[DFT-PBEsol] Ag1 Be71 in No. 189: enthalpy of formation = 0.0 eV per atom
[DFT-r2SCAN] Cu1 P1 S2 Ta2 in No. 186: enthalpy of formation = -0.9 eV per atom
[DFT-PBE] La1 Mo1 Nb3 in No. 129, no spin: enthalpy of formation = 0.1 eV per atom
[DFT-r2SCAN] C3 Hf1 Li2 N6 in No. 167: enthalpy of formation = -0.7 eV per atom
[r²SCAN+rVV10] Mo2 Nb2 O11 in No. 12: enthalpy of formation = -2.5 eV per atom
[r²SCAN+rVV10] As2 Hg1 O3 in No. 191: enthalpy of formation = -0.9 eV per atom
[DFT-r2SCAN] Cu1 Se2 Y1 in No. 12: enthalpy of formation = -1.4 eV per atom
[DFT-r2SCAN] CsCl-type neptunium monoarsenide in No. 221: enthalpy of formation = -1.0 eV per atom
[DFT-r2SCAN] Ca1 Pd6 Y1 in No. 123: enthalpy of formation = -0.7 eV per atom
[r²SCAN+rVV10] Ca1 N2 Sn2 in No. 164: enthalpy of formation = -0.5 eV per atom
[DFT-r2SCAN] F4 H1 Rh1 in No. 14: enthalpy of formation = -1.7 eV per atom
[DFT-r2SCAN] Ir1 Lu1 Si3 in No. 107: enthalpy of formation = -0.7 eV per atom
[DFT-r2SCAN] beta-BIBO, no spin: enthalpy of formation = -2.2 eV per atom
[r²SCAN+rVV10] Cl1 Ge1 La1 in No. 166: enthalpy of formation = -1.7 eV per atom
[DFT-r2SCAN] zinc-blende beryllium polonide: enthalpy of formation = -0.1 eV per atom
[DFT-PBE] NaW2P3 in P63/mmc: enthalpy of formation = -0.4 eV per atom
[r²SCAN+rVV10] Al1 Au2 Hf1 in No. 225: enthalpy of formation = -0.5 eV per atom
[DFT-r2SCAN] Ba1 Be1 Cr1 P2 in No. 119: enthalpy of formation = -0.8 eV per atom
[DFT-r2SCAN] Nb6 Pr1 Sn6 in No. 191: enthalpy of formation = -0.4 eV per atom
[DFT-r2SCAN] Al2 Be3 Co1 in No. 166: enthalpy of formation = -0.3 eV per atom
[DFT-r2SCAN] YPd2Bi in Fm-3m: enthalpy of formation = -0.8 eV per atom
[r²SCAN+rVV10] K1 P3 Si3 in No. 10, no spin: enthalpy of formation = -0.4 eV per atom
[r²SCAN+rVV10] Al1 Na1 Te2 in No. 122: enthalpy of formation = -0.8 eV per atom
[rev-vdW-DF2] B1 Cl2 Ti2 in No. 166: enthalpy of formation = -1.4 eV per atom